{"formula": "MoCaTe2Cl", "sg": "No. 119", "xc": "LDA", "density [g cm⁻³]": 5.215, "mean nearest-neighbor separation [angstrom]": 2.617, "lattice parameter a [angstrom]": 3.741, "lattice constant c [angstrom]": 19.42, "average Te-site bond length (2 nearest neighbors) [angstrom]": 2.598}
{"formula": "ordered Ge0.5Sn0.5C", "sg": "No. 187", "xc": "rVV10", "density [g cm⁻³]": 4.897, "mean nearest-neighbor separation [angstrom]": 2.000, "lattice parameter a [angstrom]": 3.465, "lattice constant c [angstrom]": 7.024, "average Sn-site bond length (3 nearest neighbors) [angstrom]": 2.000}
{"formula": "iron copper manganese oxide FeCuMn4O8", "sg": "No. 216", "xc": "GGA-PBEsol", "remark": "not the ground state", "density [g cm⁻³]": 5.755, "mean nearest-neighbor separation [angstrom]": 1.925, "lattice parameter a [angstrom]": 8.139, "average Fe-site bond length (4 nearest neighbors) [angstrom]": 1.912}
{"formula": "WC-type TaC", "case": "under 3 GPa", "xc": "GGA-PBEsol", "density [g cm⁻³]": 14.26, "mean nearest-neighbor separation [angstrom]": 2.251, "d_min(Ta–any atom) [angstrom]": 2.251, "experiment": "TaC (fcc, Fm-3m) at ambient pressure: density = 14.5 g/cm³"}
{"formula": "MgTe", "sg": "P63mc", "xc": "GGA-PBE", "density [g cm⁻³]": 3.660, "mean nearest-neighbor separation [angstrom]": 2.818, "lattice parameter a [angstrom]": 4.605, "lattice constant c [angstrom]": 15.01, "average Te-site bond length (4 nearest neighbors) [angstrom]": 2.818, "experiment": "MgTe (wurtzite, P63mc): density = 3.85 g/cm³"}
{"formula": "magnesium niobium oxide MgNb2O6", "sg": "No. 13", "xc": "GGA-PBEsol", "density [g cm⁻³]": 4.884, "mean nearest-neighbor separation [angstrom]": 1.879, "lattice parameter a [angstrom]": 14.16, "lattice parameter b [angstrom]": 5.795, "lattice constant c [angstrom]": 5.075, "∠(a, c) of the conventional cell [°]": 91.20, "experiment": "MgNb2O6 (magnocolumbite, Pbcn): density = 4.99 g/cm³"}
{"formula": "gallium aluminum antimonide Ga2AlSb3", "sg": "No. 156", "xc": "GGA-PBEsol", "remark": "doubtful", "density [g cm⁻³]": 5.103}
{"formula": "WMn2Sn intermetallic", "sg": "No. 225", "case": "biaxial ε∥ = +3.6%, (001) plane", "xc": "GGA-PBE", "density [g cm⁻³]": 11.60, "mean nearest-neighbor separation [angstrom]": 2.679, "minimum first-shell distance around Mn [angstrom]": 2.679, "maximum first-shell Mn–neighbour separation r_max [angstrom]": 2.679, "out-of-plane strain ε⊥ for the (001) orientation [%]": -2.671}
{"formula": "tungsten selenide WSe3", "sg": "No. 221", "xc": "r²SCAN+D3(BJ)", "density [g cm⁻³]": 5.948, "mean nearest-neighbor separation [angstrom]": 2.449, "lattice parameter a [angstrom]": 4.897, "d_min(W–any atom) [angstrom]": 2.449}
{"formula": "cubic VSrO3", "sg": "No. 221", "case": "biaxial ε∥ = +1.2%, (110) plane", "xc": "GGA-PBEsol", "density [g cm⁻³]": 5.490, "mean nearest-neighbor separation [angstrom]": 2.068, "minimum first-shell distance around O [angstrom]": 1.912, "maximum first-shell O–neighbour separation r_max [angstrom]": 1.930, "out-of-plane strain ε⊥ for the (110) orientation [%]": -0.771}
{"formula": "MnCoPd3Pt3 intermetallic", "sg": "No. 115", "xc": "GGA-PBEsol", "density [g cm⁻³]": 14.87, "mean nearest-neighbor separation [angstrom]": 2.705, "lattice parameter a [angstrom]": 3.836, "lattice constant c [angstrom]": 7.727, "average Pt-site bond length (12 nearest neighbors) [angstrom]": 2.715}
{"formula": "H2TaNbO6", "sg": "R-3", "xc": "GGA-PBE", "density [g cm⁻³]": 6.801, "mean nearest-neighbor separation [angstrom]": 1.575, "lattice parameter a [angstrom]": 4.674, "lattice constant c [angstrom]": 14.40, "average H-site bond length (3 nearest neighbors) [angstrom]": 1.468}
{"formula": "magnesium mercury zinc sulfide Mg3Hg2ZnS6", "sg": "No. 156", "xc": "GGA-PBE", "density [g cm⁻³]": 4.249, "mean nearest-neighbor separation [angstrom]": 2.464, "lattice parameter a [angstrom]": 4.074, "lattice constant c [angstrom]": 19.90, "average S-site bond length (4 nearest neighbors) [angstrom]": 2.495}
{"formula": "Sc3BN4", "sg": "P3m1", "xc": "LDA", "density [g cm⁻³]": 3.499, "mean nearest-neighbor separation [angstrom]": 1.870, "lattice parameter a [angstrom]": 3.327, "lattice constant c [angstrom]": 9.989, "average Sc-site bond length (4 nearest neighbors) [angstrom]": 2.037}
{"formula": "A-type Sc2O3", "xc": "GGA-PBEsol", "density [g cm⁻³]": 4.238, "mean nearest-neighbor separation [angstrom]": 2.092, "lattice parameter a [angstrom]": 3.355, "lattice constant c [angstrom]": 5.544, "d_min(Sc–any atom) [angstrom]": 2.020, "experiment": "Sc2O3 (body-centred cubic, Ia-3): density = 3.864 g/cm³"}
{"formula": "rubidium bismuth fluoride RbBiF4", "sg": "No. 166", "xc": "r²SCAN", "density [g cm⁻³]": 5.609, "mean nearest-neighbor separation [angstrom]": 2.400, "lattice parameter a [angstrom]": 4.165, "lattice constant c [angstrom]": 21.90, "average Rb-site bond length (8 nearest neighbors) [angstrom]": 2.887, "experiment": "RbBiF4 (Fm-3m): density = 6.3 g/cm³"}
{"formula": "In2NSb", "sg": "No. 115", "xc": "GGA-PBE", "density [g cm⁻³]": 6.122, "mean nearest-neighbor separation [angstrom]": 2.413, "lattice parameter a [angstrom]": 3.949, "lattice constant c [angstrom]": 6.356, "average N-site bond length (4 nearest neighbors) [angstrom]": 2.263}
{"formula": "strontium hafnium niobium oxide Sr2HfNbO6", "sg": "No. 123", "xc": "GGA-PBEsol", "density [g cm⁻³]": 6.743, "mean nearest-neighbor separation [angstrom]": 2.190, "lattice parameter a [angstrom]": 4.053, "lattice constant c [angstrom]": 8.133, "average Nb-site bond length (4 nearest neighbors) [angstrom]": 2.018}
{"formula": "BAlN2", "sg": "P3m1", "xc": "GGA-PBEsol", "density [g cm⁻³]": 3.345, "mean nearest-neighbor separation [angstrom]": 1.663, "lattice parameter a [angstrom]": 2.839, "lattice constant c [angstrom]": 14.04, "average B-site bond length (4 nearest neighbors) [angstrom]": 1.676}
{"formula": "manganese tin carbide Mn3SnC", "sg": "No. 166", "xc": "GGA-PBE", "density [g cm⁻³]": 8.117, "mean nearest-neighbor separation [angstrom]": 2.115, "lattice parameter a [angstrom]": 5.442, "lattice constant c [angstrom]": 7.072, "average C-site bond length (6 nearest neighbors) [angstrom]": 1.964}
{"formula": "lead iron mercury oxide Pb2FeHgO4", "sg": "No. 123", "xc": "GGA-PBEsol", "density [g cm⁻³]": 9.135, "mean nearest-neighbor separation [angstrom]": 2.186, "lattice parameter a [angstrom]": 3.752, "lattice constant c [angstrom]": 9.487, "average Fe-site bond length (4 nearest neighbors) [angstrom]": 1.867}
{"formula": "NiC3P4", "sg": "I-42m", "xc": "GGA-PBEsol", "density [g cm⁻³]": 4.050, "mean nearest-neighbor separation [angstrom]": 1.908, "lattice parameter a [angstrom]": 4.496, "lattice constant c [angstrom]": 8.870, "average C-site bond length (4 nearest neighbors) [angstrom]": 1.918}
{"formula": "TaWMo2 intermetallic", "sg": "No. 225", "xc": "GGA-PBE", "density [g cm⁻³]": 14.10, "mean nearest-neighbor separation [angstrom]": 2.771, "lattice parameter a [angstrom]": 6.400, "average Ta-site bond length (8 nearest neighbors) [angstrom]": 2.771}
{"formula": "SnSi2", "sg": "Imma", "xc": "GGA-PBEsol", "density [g cm⁻³]": 4.025, "mean nearest-neighbor separation [angstrom]": 2.430, "lattice parameter a [angstrom]": 4.026, "lattice parameter b [angstrom]": 12.32, "lattice constant c [angstrom]": 5.817, "average Sn-site bond length (4 nearest neighbors) [angstrom]": 2.675}
{"formula": "ZnSn5O6", "sg": "P4mm", "xc": "PBE+D3(BJ)", "density [g cm⁻³]": 6.041, "mean nearest-neighbor separation [angstrom]": 2.185, "lattice parameter a [angstrom]": 3.863, "lattice constant c [angstrom]": 13.91, "average Zn-site bond length (4 nearest neighbors) [angstrom]": 2.004}
{"formula": "TiMoC2", "sg": "R-3m", "xc": "GGA-PBEsol", "density [g cm⁻³]": 6.988, "mean nearest-neighbor separation [angstrom]": 2.148, "lattice parameter a [angstrom]": 3.033, "lattice constant c [angstrom]": 15.02, "average Mo-site bond length (6 nearest neighbors) [angstrom]": 2.162}
{"formula": "Sn2Cd2AsP3", "sg": "No. 42", "xc": "r²SCAN", "density [g cm⁻³]": 5.005, "mean nearest-neighbor separation [angstrom]": 2.556}
{"formula": "rutile GeO2", "xc": "GGA-PBE", "density [g cm⁻³]": 5.959, "mean nearest-neighbor separation [angstrom]": 1.898, "lattice parameter a [angstrom]": 4.480, "lattice constant c [angstrom]": 2.905, "average Ge-site bond length (6 nearest neighbors) [angstrom]": 1.914, "experiment": "density = 6.239 g/cm³ (tetragonal, 298 K), a = 4.39, c = 2.86 Å (rutile)"}
{"formula": "rubidium yttrium copper sulfide RbY2CuS4", "sg": "No. 63", "xc": "GGA-PBEsol", "density [g cm⁻³]": 4.190, "mean nearest-neighbor separation [angstrom]": 2.566, "lattice parameter a [angstrom]": 3.922, "lattice parameter b [angstrom]": 13.56, "lattice constant c [angstrom]": 13.56, "average Rb-site bond length (6 nearest neighbors) [angstrom]": 3.225}
{"formula": "Sn4PtTe10", "sg": "P-3m1", "xc": "rev-vdW-DF2", "density [g cm⁻³]": 7.234, "mean nearest-neighbor separation [angstrom]": 2.980, "lattice parameter a [angstrom]": 4.234, "lattice constant c [angstrom]": 28.77, "average Te-site bond length (3 nearest neighbors) [angstrom]": 2.981}
{"formula": "thallium indium sulfide TlInS2", "sg": "No. 166", "xc": "r²SCAN", "density [g cm⁻³]": 6.559, "mean nearest-neighbor separation [angstrom]": 2.795, "lattice parameter a [angstrom]": 3.872, "lattice constant c [angstrom]": 22.43, "average In-site bond length (6 nearest neighbors) [angstrom]": 2.657, "experiment": "a = 3.83, c = 22.23 Å (α-NaFeO2 type, normal conditions, quenched high-pressure phase)"}
{"formula": "Fe4CaSb12 skutterudite", "xc": "GGA-PBE", "density [g cm⁻³]": 7.366, "mean nearest-neighbor separation [angstrom]": 2.608, "lattice parameter a [angstrom]": 9.196, "average Ca-site bond length (12 nearest neighbors) [angstrom]": 3.414, "experiment": "a = 9.171 Å (skutterudite)"}